Compound; Symmetry; Case; Theory; Cell parameter a [Å]; ⟨d⟩ from the doped site to its 24 NNs [Å]; Atomic volume change ΔΩ/Ω0 [%]
LaB6; Pm-3m; Ba substituting for La, 1 in 8; DFT (PBEsol); 4.143; 3.056; 0.904